Task: estimate the GLLB-SC result for cubic TiBaO₃ (remark: doubtful).
Answer: reciprocal of the direction-averaged inverse hole effective mass 0.735 m_0